Task: estimate the PBEsol on r²SCAN+rVV10 geometries result for a shorted HfO$_{2}$ FeCAP (Pca21 phase, (001) orientation) with RhAl(110) on both sides (8 cation planes thick, CsCl-type RhAl strained to fit the film, abrupt single-domain model, polarization counted from cubic fluorite, polarized from bottom to top, with one O moved from the film's outermost layer into the electrode at the bottom interface, one per 79 Å², neutral cell) (remark: the same calculation in r2SCAN+rVV10 missed its lab check; an electrode reconstructed).
Answer: energy to transfer that O atom into the electrode 1.98 eV

Q: What does PBEsol with a finer k-mesh on r²SCAN+rVV10 geometries give for a ferroelectric Pca2_1 HfO$_{2}$(001) film sandwiched between Rh(110) electrodes under short-circuit conditions (8 cation planes thick, fcc Rh strained to fit the film, abrupt single-domain model, polarization counted from cubic fluorite, polarized from bottom to top, with one O moved from the film's outermost layer into the electrode at the bottom interface, one per 79 Å², neutral cell) (remark: the same calculation in r2SCAN+rVV10 missed its lab check)?
A: The energy to transfer that O atom into the electrode is 2.84 eV.

Q: What does r²SCAN+rVV10 give for (001)-oriented polar orthorhombic Hf$_{0.5}$Zr$_{0.5}$O$_{2}$ (space group Pca2_1) between short-circuited tantalum-terminated TaC(111) electrodes (8 cation planes thick, ordered alloy, rock-salt TaC strained to fit the film, abrupt single-domain model, polarization counted from cubic fluorite, polarized from bottom to top, with one O moved from the film's outermost layer into the electrode at the bottom interface, one per 79 Å², neutral cell) (remark: this method missed its lab check)?
A: The energy to transfer that O atom into the electrode is 7.19 eV.